DFT results

methylated amorphous SiO₂ with 2.8 × 10¹⁴ Si-CH₃/cm² and 1.4 × 10¹⁴ OH/cm² (SiOCH model), reaction O-H* + MoCp2H2 → O-MoH2(C5H5)* + CpH (MoCp2H2 = bis(cyclopentadienyl)dihydridomolybdenum), surface cell area 1.45 nm², p = 10 Pa
functional: transition-state theory on ωB97M-V//r²SCAN+rVV10
remark: r2SCAN+rVV10 missed its lab check on sticking probabilities; one patch of a glass that a learned potential made; the slab may have a lower form
Arrhenius activation energy Ea with the adsorbed state as initial state, T = 250 °C: 2.04 eV
log10 of the surface reaction rate constant relative to the adsorbed state, k in s⁻¹, T = 250 °C: -8.1
log10 of the backward rate constant (s⁻¹) at 250 °C: 2.3
log10 of the probability of reaction per gas-surface collision at 250 °C: -17.3